At the DFT-HSE06 level, rhombohedral Zn₂Ga₂O₅ (R3m) shows a theoretical lowest direct band-gap energy E_dir of 3.007 eV.

According to PBEsol+DMFT, NbW2MoSi8 (Cmmm) has a largest persistent d-electron local moment in the paramagnet of 0.130 μB, a largest instantaneous d-shell magnetic moment of 1.702 μB and a quasiparticle mass renormalisation of 1.048.

According to TASK, rhombohedral ScInS₂ (R3̄m) (remark: doubtful) has an average electron effective mass of 0.59 m0.

According to r²SCAN+SOC, monoclinic Sn₃Pb₃S₂Se₄ (C2) has a volume per atom of 27.7 Å³/atom.